| crystal | space group | method | formation energy from the elements [eV per atom] | observed |
|---|---|---|---|---|
| NiSi2 | Fm-3m | RPA@r2SCAN | -0.23 | formation enthalpy = -20.7 kcal/mol, or -0.299 eV/atom (CaF2 type) |